Calculated properties

Calculations on AlSbI6 [No. 12] with r2SCAN+D4 yield a frequency of ¹²¹Sb's highest NQR line of 78.4 MHz.